First-principles data

monoclinic HgISbTe in Cm; PET-OMat-S (machine-learned potential); bulk modulus B0: 14 GPa